Calculated properties

| Compound | Space group | Theory | Result |
|---|---|---|---|
| O5 Se1 Ti1 | C2/c | DFT (r2SCAN) | incompressibility 61 GPa |
| rock-salt AmSb | - | r2SCAN+rVV10 | interband imaginary permittivity ε″ at 0.5 eV 23; interband imaginary permittivity ε″ at 0.75 eV 8.7; interband imaginary permittivity ε″ at 1 eV 5.8; interband imaginary permittivity ε″ at 1.25 eV 23; interband imaginary permittivity ε″ at 1.5 eV 11; interband imaginary permittivity ε″ at 2 eV 6.5 |